LAK on r2SCAN geometries gives an In atom (bonded to 5 O; to 6 O without the defect; 2.63 Å from the defect) at an O vacancy (charge 0; the missing O was bonded to 3 In and 1 Ga; nearest metals In at 1.7 Å, Ga at 1.7 Å, In at 2.6 Å, In at 2.8 Å and In at 3.5 Å) in amorphous In-Ga-Zn oxide (In:Ga:Zn = 3:1:1) (remark: such values missed their lab check, which had only other elements; a learned potential made the glass) a nuclear quadrupole interaction constant C_Q(¹¹⁵In) of -275 MHz.
r2SCAN+rVV10 predicts that the reaction Si-O + CH3OH → Si-OCH3 + H-O of one molecule with one Si-O bond in amorphous-phase SiO2 (at the TS for cleavage of one typical Si–O bond (length 1.61 Å, Si–O–Si angle 158°, Si center bound to 4 O, departing O to 2 Si)) (remark: a learned potential made the glass) has a d(Si–O) between the attacked and leaving atoms of 2.13 angstrom, a Si–O distance (attacked atom to the molecule's O) of 1.70 angstrom, a distance of the transferred hydrogen atom from the molecule's oxygen atom of 1.60 angstrom and a distance d(O–H) between the leaving and transferred atoms of 1.00 angstrom.